With r²SCAN, we obtain for the S interstitial (S_i) in Al [Fm-3m] (P_S2 = 1 bar, solid solution only, compounds not considered) (remark: not checked against measurements) a log₁₀ ceq (dissolved S atoms per host atom, T = 100 °C) of -25.4, a log₁₀ ceq (dissolved S atoms per host atom, T = 400 °C) of -16.2 and a log₁₀ ceq (dissolved S atoms per host atom, T = 800 °C) of -11.8. With r²SCAN, we obtain for the S interstitial (S_i) in Ta [Im-3m] (P_S2 = 1 bar, solid solution only, compounds not considered) (remark: not checked against measurements; beyond the dilute limit, so only a formal value) a log₁₀ ceq (dissolved S atoms per host atom, T = 100 °C) of 8.7, a log₁₀ ceq (dissolved S atoms per host atom, T = 400 °C) of 2.7 and a log₁₀ ceq (dissolved S atoms per host atom, T = 800 °C) of -0.1.